Calculated properties

| compound | space group | case | theory | remark | electron effective mass m* [m_e] |
|---|---|---|---|---|---|
| KNa2PO4 | I-42m | - | HLE17 | - | 0.55 |
| Au3N | Pm-3m | - | SCAN | - | 0.32 |
| BaSc2Te4 (barium scandium telluride) | Cccm | - | DFT-LDA | doubtful | 1.26 |
| Pb2LaNbO6 (lead lanthanum niobium oxide) | I4/m | - | DFT (PBEsol) | - | 0.33 |
| TeSnO4 | P2_13 | - | r2SCAN+rVV10 | - | 1.04 |
| Mg2CdZnO4 (magnesium cadmium zinc oxide) | R3m | - | r2SCAN-L | - | 0.29 |
| YScInN3 (yttrium scandium indium nitride) | P3m1 | - | DFT-LDA | - | 0.46 |
| CsHgBrICl | P2_1/m | - | PBEsol+D3(BJ) | - | 0.46 |
| Pb3HgSeTe3 | Amm2 | - | r2SCAN meta-GGA | - | 0.23 |
| InAsS3 | Cmc2_1 | - | TASK | - | 0.42 |
| Tl2PbICl3 | Cm | - | MVS | - | 0.76 |
| B7NSb6 | R3 | - | DFT (PBEsol) | - | 0.32 |
| Cu2ZnZrSe4 (copper zinc zirconium selenide) | I-42m | - | DFT (PBEsol) | - | 0.60 |
| LiCuHgSnS4 | I-4 | - | HSE06 hybrid DFT | - | 0.19 |
| Au2WS4 (gold tungsten sulfide) | I-42m | - | optB88-vdW | - | 0.46 |
| CsAsN2 | Fd-3m | - | TASK | - | 0.20 |
| KTlBa2Br6 (potassium thallium barium bromide) | R3 | - | r2SCAN+rVV10 | - | 1.39 |
| NaZrPO5 | C2/c | - | r2SCAN+D3(BJ) | - | 1.43 |
| PNO2Cl6 | C2/m | - | rVV10 | doubtful | 8.41 |
| CsMg4P2As | P4/mmm | - | DFT (PBEsol) | - | 0.34 |
| ScAlN2 (scandium aluminum nitride) | R3m | at 8 GPa | DFT-LDA | doubtful | 1.52 |
| KTlIn2F4 (potassium thallium indium fluoride) | Pm | - | MS0 | - | 0.52 |
| CsRbK2Au2P2 | Pm | - | r2SCAN meta-GGA | - | 0.35 |
| SnInAsSe | P3m1 | - | TASK | - | 0.13 |
| CdBi2PbO6 (cadmium bismuth lead oxide) | R3 | - | r2SCAN meta-GGA | doubtful | 3.77 |
| AgGaSnS4 | I-4 | - | HSE06 hybrid DFT | - | 0.26 |
| CsKAuP (cesium potassium gold phosphide) | P2_1/m | - | AK13 | - | 0.47 |
| LiSrSb (lithium strontium antimonide) | P4/nmm | - | DFT-LDA | doubtful | 0.17 |
| HSbS2 | C2/m | - | mBJ | - | 0.49 |
| NaLiBe2Sb2 (sodium lithium beryllium antimonide) | P-3m1 | - | DFT (PBEsol) | - | 0.35 |
| Cs2Mg2PSb | P4mm | - | r2SCAN meta-GGA | - | 0.38 |
| ScSeF | P63/mmc | - | TASK | - | 0.48 |